First-principles data

When cubic palladium monoselenide (PdSe) in F-43m, #216 is calculated with GGA-PBE (remark: doubtful: it includes the strain energy of another functional's geometry), the energy relative to the P42/m structure is 202.3 meV/atom.